Calculated properties

Formula	Space group	Case	Theory	Remark	Result
diamond cubic silicon	Fd-3m	defect pair of a B substitutional and a Ga substitutional (B_Si–Ga_Si), in its lowest form at each charge	HSE06	the spin is unsure	relaxation volume of the defect with charge 0 -6.6 Å³; biaxial strain coefficient of the formation energy, (001) plane, tensile strain positive, charge state q = 0 51 meV/%; dE_f/dε for uniaxial stress ∥ [110] (ε > 0 in tension, q = 0, min. over orientations) 8 meV/%; highest slope of formation energy vs. tensile strain among defect orientations, uniaxial stress along [110], charge 0 39 meV/%
face-centered cubic aluminum	-	defect pair of a W substitutional and a single vacancy (W_Al–v_Al), in the lowest form on its migration path	r2SCAN	the same calculation in PBEsol missed its lab check	defect relaxation volume -7.5 Å³
B2 nickel monoaluminide	Pm-3m	Zr at the Al position (Zr_Al)	RPBE	not checked against measurements	defect relaxation volume 10.6 Å³; strain derivative of the formation energy under tensile biaxial strain in the (001) plane -68 meV/%; dE_f/dε (uniaxial stress ∥ [100], tensile ε > 0) -21 meV/%
beta-Ga2O3	C2/m	Mn on Ga's site, in its lowest form at each charge	DD-r2SCAN	not checked against measurements	defect relaxation volume in charge state +1 at E_F = E_VBM -2.7 Å³; relaxation volume at charge +1, Fermi level at the bottom of the conduction band 4.5 Å³